{"compound": "Li-site Ca at the (11-20) 180° domain boundary in R3c LiNbO3", "system": "the Y wall, charge +1, defect at (0.25, 0.25, 0.25) of the non-polar parent's rhombohedral cell, one defect per 82 Å² of wall", "method": "r²SCAN on r²SCAN+rVV10 geometries", "remark": "not checked against measurements; uncorrected for its images' field, which can attract the wall", "energy barrier for the domain wall to step through the defect in the easier direction [eV]": 0.119, "energy barrier for the domain wall to step through the defect in the harder direction [eV]": 0.156, "largest overall uphill energy for the domain wall to get past the defect, easier of the two directions [eV]": 0.246, "Ea for domain-wall motion past the defect (overall, hard direction) [eV]": 0.247}
{"compound": "van der Waals heterostructure of monolayer PtS2 on polar monolayer Ga2S3 (α-In2Se3 structure)", "system": "1×1 on 1×1 cells, the polar layer strained to fit, the polar layer's dipole towards PtS2, which lies on its fourfold side", "method": "optB86b-vdW", "remark": "not checked against measurements", "energy per unit area required to separate the layers [meV/Å^2]": 20.98, "vdW gap d_vdW (atomic plane to atomic plane) [Å]": 2.960, "voltage of the top-side vacuum with respect to the bottom-side vacuum [V]": 1.231}